Computed values

Crystal, Space group, Method, ΔEf [eV atom⁻¹]
FePdSe, P4/nmm, r²SCAN, -0.23